Simulation summary

K2HgPt(CN)6·2H2O (#14) / r2SCAN+rVV10 / mean Bader basin volume (K): 20.4 Å³ / mean Bader basin volume (Hg): 23.2 Å³ / mean Bader basin volume (Pt): 20.4 Å³ / mean Bader basin volume (C): 11.7 Å³ / mean Bader basin volume (O): 19.9 Å³ / mean Bader basin volume (N): 22.2 Å³
Ba3IrC4 (#12) / r2SCAN meta-GGA / mean Bader basin volume (Ba): 26.9 Å³ / mean Bader basin volume (Ir): 27.4 Å³ / mean Bader basin volume (C): 16.8 Å³
ZnNiMoO(PO4)2 (#62) / r2SCAN+U / mean Bader basin volume (Zn): 11.5 Å³ / mean Bader basin volume (Ni): 9.1 Å³ / mean Bader basin volume (Mo): 11.0 Å³ / mean Bader basin volume (P): 2.8 Å³ / mean Bader basin volume (O): 14.6 Å³
TiCr2Ni9 (P4/mmm) / r2SCAN meta-GGA / mean Bader basin volume (Ti): 8.7 Å³ / mean Bader basin volume (Cr): 9.8 Å³ / mean Bader basin volume (Ni): 11.7 Å³
Fe3RhSb8 (#10) / r2SCAN meta-GGA / mean Bader basin volume (Fe): 13.4 Å³ / mean Bader basin volume (Rh): 18.7 Å³ / mean Bader basin volume (Sb): 24.7 Å³
Tl4PbBr6 (#167) / r2SCAN+rVV10 / mean Bader basin volume (Tl): 32.5 Å³ / mean Bader basin volume (Pb): 23.4 Å³ / mean Bader basin volume (Br): 36.8 Å³
spinel NiCo2S4 / r2SCAN meta-GGA / mean Bader basin volume (Ni): 12.3 Å³ / mean Bader basin volume (Co): 8.9 Å³ / mean Bader basin volume (S): 17.6 Å³
K3PoS2 (P-62m) / r2SCAN+rVV10 / mean Bader basin volume (K): 23.6 Å³ / mean Bader basin volume (Po): 57.4 Å³ / mean Bader basin volume (S): 39.4 Å³
Bi5S8 (#216) / r2SCAN+rVV10 / mean Bader basin volume (Bi): 23.2 Å³ / mean Bader basin volume (S): 33.3 Å³
K5O2Cl (#140) / r2SCAN meta-GGA / mean Bader basin volume (K): 21.0 Å³ / mean Bader basin volume (O): 20.5 Å³ / mean Bader basin volume (Cl): 41.0 Å³
KTlUO4 (#107) / r2SCAN meta-GGA / mean Bader basin volume (K): 20.6 Å³ / mean Bader basin volume (Tl): 29.8 Å³ / mean Bader basin volume (U): 14.0 Å³ / mean Bader basin volume (O): 15.8 Å³
Sc6HfAl (#123) / r2SCAN meta-GGA / mean Bader basin volume (Sc): 16.5 Å³ / mean Bader basin volume (Hf): 44.4 Å³ / mean Bader basin volume (Al): 37.9 Å³
Hf4C3S (#194) / r2SCAN meta-GGA / mean Bader basin volume (Hf): 11.7 Å³ / mean Bader basin volume (C): 14.1 Å³ / mean Bader basin volume (S): 20.5 Å³
TlScCr2O8 (P-3m1) / r2SCAN meta-GGA / mean Bader basin volume (Tl): 28.0 Å³ / mean Bader basin volume (Sc): 8.4 Å³ / mean Bader basin volume (Cr): 7.3 Å³ / mean Bader basin volume (O): 17.4 Å³
Y3AuGa12 (#123) / r2SCAN meta-GGA / mean Bader basin volume (Y): 15.5 Å³ / mean Bader basin volume (Au): 21.7 Å³ / mean Bader basin volume (Ga): 19.5 Å³
ScHfAl6 (#123) / r2SCAN meta-GGA / mean Bader basin volume (Sc): 11.5 Å³ / mean Bader basin volume (Hf): 17.1 Å³ / mean Bader basin volume (Al): 17.8 Å³
Cs2Ba3Cu2Sb2S10 (#12) / r2SCAN+rVV10 / mean Bader basin volume (Cs): 33.5 Å³ / mean Bader basin volume (Ba): 26.2 Å³ / mean Bader basin volume (Cu): 13.2 Å³ / mean Bader basin volume (Sb): 24.8 Å³ / mean Bader basin volume (S): 27.8 Å³
WFe4Al5 (#123) / r2SCAN meta-GGA / mean Bader basin volume (W): 22.3 Å³ / mean Bader basin volume (Fe): 16.3 Å³ / mean Bader basin volume (Al): 9.0 Å³
TaNb2Ge (#82) / r2SCAN meta-GGA / mean Bader basin volume (Ta): 17.9 Å³ / mean Bader basin volume (Nb): 16.5 Å³ / mean Bader basin volume (Ge): 18.9 Å³
Ti2NbZn2 (#2) / r2SCAN meta-GGA / mean Bader basin volume (Ti): 12.2 Å³ / mean Bader basin volume (Nb): 20.3 Å³ / mean Bader basin volume (Zn): 17.4 Å³
Hg3OCl2 (#2) / r2SCAN+rVV10 / mean Bader basin volume (Hg): 25.7 Å³ / mean Bader basin volume (O): 13.3 Å³ / mean Bader basin volume (Cl): 28.9 Å³
Fe4P6ON12 (#217) / r2SCAN meta-GGA / mean Bader basin volume (Fe): 12.5 Å³ / mean Bader basin volume (P): 3.3 Å³ / mean Bader basin volume (O): 16.3 Å³ / mean Bader basin volume (N): 14.6 Å³
Sr2Pt4GaSi3 (P-4m2) / r2SCAN meta-GGA / mean Bader basin volume (Sr): 16.8 Å³ / mean Bader basin volume (Pt): 24.5 Å³ / mean Bader basin volume (Ga): 13.9 Å³ / mean Bader basin volume (Si): 13.6 Å³
Sr3PtIn3 (#12) / r2SCAN meta-GGA / mean Bader basin volume (Sr): 22.2 Å³ / mean Bader basin volume (Pt): 33.2 Å³ / mean Bader basin volume (In): 39.1 Å³